With r2SCAN+rVV10 with HSE06 band edges, we obtain for substitutional Pb on the Tl site in BiTlS2 [R-3m] (optimal growth conditions for forming the defect) a charge-state +1 formation energy (E_F at the VB maximum) of -0.40 eV and a charge-state 0 formation energy (E_F at the VB maximum) of 0.43 eV.
Calculations on a randomly substituted solid solution of Bi2S0.312Se2.688 [Pnma] with r2SCAN+rVV10 yield a volume of 28.1 A^3/atom.
With r2SCAN, we obtain for a (111)-oriented surface of CuBiO2 [C2/m] (O termination above O and Bi2Cu2) a surface formation energy of 0.22 J m-2.
With HSE06, we obtain for the Se vacancy in CuBaSeF [P4/nmm] a trap level E_t − E_v (0/2+) of 0.63 eV, a trap depth E_c − E_t (0/2+) of 1.92 eV, a trap level E_t − E_v (1-/0) of 2.07 eV, a trap depth E_c − E_t (1-/0) of 0.47 eV, a trap level E_t − E_v (2-/1-) of 2.29 eV and a trap depth E_c − E_t (2-/1-) of 0.26 eV.